Computed values

[HSE06] Al3As2Sb in Imm2, +0.8% [100] uniaxial strain: calculated minimum direct energy gap = 1.823 eV
[AM05] wurtzite BeSe: electron effective mass = 0.39 m₀